First-principles data

Compound; Symmetry; Functional; Mean atomic volume [Å^3/atom]
MnAuBr₆; C2/m, No. 12; r2SCAN+U+rVV10; 30
MgHfNiIr; F-43m; r²SCAN; 15